Calculated properties

| Crystal | Symmetry | Case | Theory | Result |
|---|---|---|---|---|
| cubic ordered ZnSe0.875S0.125 | F-43m | carriers: both | HSE06 | smallest principal electron effective mass (HSE06) 0.15 m0; maximum eigenvalue of the electron effective mass tensor at the HSE06 level 0.15 m0; assured DOS mass md* for electrons from HSE06 0.15 m0; HSE06 Fermi surface complexity factor for electrons 1; assured Nv*K* for electrons (HSE06) 1; HSE06 minimum direct CB1–CB2 splitting near the CBM 1.15 eV |
| trigonal LiTiSCl3 | P-31m | carriers: electrons | HSE06 | smallest principal electron effective mass (HSE06) 0.63 m0; assured DOS mass md* for electrons from HSE06 3.02 m0; HSE06 Fermi surface complexity factor for electrons 5.7; assured Nv*K* for electrons (HSE06) 5.7; HSE06 minimum direct CB1–CB2 splitting near the CBM 0.09 eV; minimum vertical separation between the two lowest conduction bands near the CBM (HSE06, up to 5 eV) 0.09 eV |